Crystal; Symmetry; Functional; Result
Mn6O7F5; Amm2; r²SCAN+U shifted to the HSE06 gap; "refractive index na at 589 nm 2.29; n (E ∥ b, λ = 589 nm) 2.48; real part of the refractive index for E ∥ c at 589 nm 2.21"
ZnNi9O10; P-1; r²SCAN+U; largest spin magnetic moment in an atom-centered sphere 1.67 μB
C16H24N2NiO14S2; P-1; r²SCAN+rVV10; spontaneous magnetization 0.043 T
C15H11Br2MnN3; C2/c; r²SCAN+rVV10; "zz component of the Mn electric-field-gradient tensor in its principal axis system 3.78 ×10²¹ V/m²; manganese electric field gradient (EFG) asymmetry parameter 0.55; magnitude of the Mn quadrupole coupling constant 30.1 MHz; highest nuclear quadrupole resonance frequency of manganese 8.59 MHz; zz component of the Br electric-field-gradient tensor in its principal axis system 13.9 ×10²¹ V/m²; bromine electric field gradient (EFG) asymmetry parameter 0.20"
Tl2CdSe4; I-4; r²SCAN+rVV10; "average atomic basin volume of thallium from Bader analysis 26.1 Å³; average atomic basin volume of cadmium from Bader analysis 22.1 Å³; average atomic basin volume of selenium from Bader analysis 32.7 Å³"
Sr4SbP2; I-42d; r²SCAN+rVV10; "magnitude of the Sb quadrupole coupling constant 69.5 MHz; highest nuclear quadrupole resonance frequency of antimony 20.9 MHz; zz component of the P electric-field-gradient tensor in its principal axis system -2.31 ×10²¹ V/m²; phosphorus electric field gradient (EFG) asymmetry parameter 0.43"
Tl4HfS4; P-1; r²SCAN+rVV10 shifted to the HSE06 gap; "n(589 nm) at 3° from c 3.42; real part of the refractive index at 589 nm with the electric field 21° off the a axis 3.50; refractive index n at 16° from [010] (λ = 589 nm) 3.52"
Mg14FeCrO16; Pmmm; r²SCAN+U; largest spin magnetic moment in an atom-centered sphere 3.43 μB
Y4CSeS2; P2/m; DFT-r2SCAN; occupied S 3p band centre relative to EF -4.89 eV
Sr2Pd4Ge3Sb; P-4m2; DFT-r2SCAN; "free-carrier plasma frequency 4.53 eV; rms electron group velocity at EF 6.08 ×10⁵ m/s; ρ0 × λ 15.2 ×10⁻¹⁶ Ω m²; minimum plasma frequency 2.62 eV; maximum plasma frequency 5.23 eV; ρ0λ along the best axis 11.3 ×10⁻¹⁶ Ω m²"
C3H6AuIN2S; P21/c; r²SCAN+rVV10; heat of formation -0.15 eV atom⁻¹
Ba2YBi2; Ibam; r²SCAN+rVV10; net magnetic moment μ 0.00 Bohr magnetons per atom
La2MgAu4Sn; P-3m1; DFT-r2SCAN; "interband imaginary permittivity ε″ at 0.5 eV 68; interband imaginary permittivity ε″ at 0.75 eV 48; interband imaginary permittivity ε″ at 1 eV 30; interband imaginary permittivity ε″ at 1.25 eV 21; interband imaginary permittivity ε″ at 1.5 eV 16; interband imaginary permittivity ε″ at 2 eV 15"
baghdadite (Ca3ZrSi2O9); -; DFT-r2SCAN; "band-gap shift per unit pressure 23.5 meV/GPa; calculated dE_g/d ln V -2.66 eV; calculated volume deformation potential of the minimum direct band gap -1.94 eV; incompressibility K 113 GPa"
ZrCo3B2; P6/mmm; DFT-r2SCAN; "free-carrier plasma frequency 4.59 eV; rms electron group velocity at EF 3.93 ×10⁵ m/s; ρ0 × λ 10.5 ×10⁻¹⁶ Ω m²; minimum plasma frequency 2.96 eV; maximum plasma frequency 6.75 eV; ρ0λ along the best axis 5.01 ×10⁻¹⁶ Ω m²"
CsRbSnSe2S; C2/m; r²SCAN+SOC; "VB spin splitting 0.00 meV; valence-band spin-splitting constant 0.00 eV Å; spin splitting of the conduction band 0.00 meV; spin-splitting coefficient αCB 0.00 eV Å"